DFT results

We ran DD-r²SCANH with spin-orbit coupling on trigonal cesium aluminum tungstate (CsAlW₂O₈) (P3̄m1, no. 164) and found that its computed band gap is 8.46 eV.